KNa3Au2Sb2 in Pm
functional: HSE06
calculated E_gap: 0.77 eV

C12H32Er2O22 in P-1
functional: HSE06
remark: 4f levels left out
calculated E_gap: 6.98 eV

C14H6S4 in C2/c
functional: HSE06
calculated E_gap: 2.84 eV

Pt2CuGa in P4/mmm
functional: r2SCAN
calculated E_gap: 0.00 eV

vendidaite (Al2(SO4)(OH)3Cl·6H2O)
functional: HSE06
calculated E_gap: 7.35 eV

CaMgNbO4F in C2/c
functional: HSE06
calculated E_gap: 6.35 eV

RbAgZrTe3 in P21/m
functional: HSE06
calculated E_gap: 0.64 eV

CuNpF6 in I4/m
functional: HSE06
calculated E_gap: 3.69 eV